{"formula": "β-Si₃N₄(0001) with 6.0 NH₂ and 6.0 NH per nm² and a NH₂-for-Cl exchange density of 6.0 nm⁻²", "case": "one impact of a neutral 50 eV Ar atom, at normal incidence onto a 0 K slab, aimed 0.1 Å from the highest Si, flight line 1.00 Å from Cl (height 1.7 Å above the top) and 0.10 Å from Si (depth 0.1 Å below the top)", "xc": "r2SCAN molecular dynamics", "remark": "not checked against measurements; one trajectory, not a mean", "energy along the normal that the Cl ejected from the front lacks to escape [eV]": 0.12, "lateral kinetic energy of the Cl ejected from the front (as it comes clear) [eV]": 0.87}